Calculated properties

bare, unpassivated (001) surface of the monoclinic polymorph of HfO2, N atom (bonded to N, and to Hf of the surface) of intact adsorbed N2, coverage 0.95 per nm² by HSE06 ΔSCF on r2SCAN+rVV10 geometries (remark: not checked against measurements; the surface is metastable, as it has a lower form; less sure, as electrons probably drifted into a level that the hole pulls down) -> N 1s core-electron binding energy shift (ΔCEBE) relative to N bound to N in an isolated N2 molecule -1.03 eV
α-cristobalite SiO2(101) with 4.9 single silanols per nm², N atom (in a molecule with no bond to the surface; bonded to 2 C and Zr; one of 4 alike) of intact adsorbed Zr(NMe2)4, coverage 0.61 per nm² by PBEsol ΔSCF on r2SCAN+rVV10 geometries (remark: not checked against measurements; at best metastable, as a reacted form is lower) -> N 1s BE shift vs. N bonded to 2 C and Zr in TDMAZ vapor 0.66 eV